[PET-OMat-S (machine-learned potential)] MoO6Ta3 (No. 146) (remark: without LO-TO splitting): top zone-centre optical mode = 592 cm^-1
[r2SCAN+rVV10] WMo3O12 (Pm) (remark: without LO-TO splitting): top zone-centre optical mode = 1063 cm^-1
[r²SCAN] Al3As5Ga3Sb (No. 156), +1% isotropic strain within the (0001) plane (remark: without LO-TO splitting): top zone-centre optical mode = 377 cm^-1
[GGA-PBE] barium metaantimonate (BaSb2O6) (No. 162) (remark: without LO-TO splitting): top zone-centre optical mode = 616 cm^-1